Calculated properties

We ran r2SCAN meta-GGA on Sc6GaS4 in Cmcm and found that its avg. Bader charge (Sc) is 1.46 e, its avg. Bader charge (Ga) is -2.13 e and its avg. Bader charge (S) is -1.66 e.

When Pd$_4$PtAg$_5$ in P$\bar{1}$ is calculated with r2SCAN meta-GGA, the n(Pd 4d) per atom summed over filled states is 9.5, the occupied Pd 4d band center relative to the Fermi level is -2.06 eV, the n(Pt 5d) per atom summed over filled states is 9.1, the occupied Pt 5d band center relative to the Fermi level is -2.45 eV, the n(Ag 4d) per atom summed over filled states is 9.8 and the occupied Ag 4d band center relative to the Fermi level is -4.34 eV.

We ran HSE06 hybrid DFT on CdNi$_2$Cl$_6$ in P$\bar{3}$1m and found that its theoretical E$_g$ is 4.49 eV.

When ZrGa in I4$_1$/amd is calculated with r2SCAN meta-GGA (remark: metallic, and in good metals electrons carry most of the heat), the electronic thermal conductivity LσT at 300 K (Wiedemann–Franz) is 23 W/m·K, the Pugh's ductility index (B/G) is 1.49, the speed of sound (longitudinal) is 5.79 km/s, the transverse elastic wave velocity v$_t$ is 3.44 km/s, the average speed of sound is 3.81 km/s, the θ$_{Debye}$ is 424 K and the minimum lattice thermal conductivity is 0.98 W/m·K.

We ran r2SCAN+U on elpasolite Rb$_2$NaFeF$_6$ and found that its Pugh's ductility index (B/G) is 1.68, its speed of sound (longitudinal) is 4.62 km/s, its transverse elastic wave velocity v$_t$ is 2.66 km/s, its average speed of sound is 2.95 km/s, its θ$_{Debye}$ is 356 K and its minimum lattice thermal conductivity is 0.91 W/m·K.

We ran r2SCAN meta-GGA on Ti2NbC in C2/m and found that its formation energy from the elements is -0.48 eV per atom.

When the 99Ru Mössbauer spectrum of Ti5Ru4Cu in P4/mmm is calculated with r2SCAN meta-GGA, the average isomer shift relative to Ru metal is 0.05 mm/s.

We ran r2SCAN meta-GGA on TiSe in Pnma and found that its elastic constant C$_{11}$ is 182 GPa, its elastic constant C$_{12}$ is 77.9 GPa, its elastic constant C$_{13}$ is 87.8 GPa, its elastic constant C$_{22}$ is 181 GPa, its elastic constant C$_{23}$ is 52.1 GPa and its elastic constant C$_{33}$ is 178 GPa.

When Ca$_3$RhP$_2$ in Pnma is calculated with r2SCAN meta-GGA, the EFG tensor eigenvalue V$_{zz}$ for Rh is 12.6 ×10²¹ V/m² and the rhodium electric field gradient (EFG) asymmetry parameter is 0.24.

We ran r2SCAN meta-GGA on Mn$_3$Au$_5$ in C2/m and found that its largest magnetic moment from the spin density integrated over an atomic sphere is 4.28 μ_B.

We ran r2SCAN+rVV10 on C$_8$H$_{12}$MnN$_{10}$O$_2$ in Cc and found that its average electron effective mass is 29.00 m_0.

We ran r2SCAN+rVV10 on Rh$_3$TeBr$_7$ in P3m1 and found that its avg. Bader charge (Rh) is 0.51 e, its avg. Bader charge (Te) is 0.46 e and its avg. Bader charge (Br) is -0.28 e.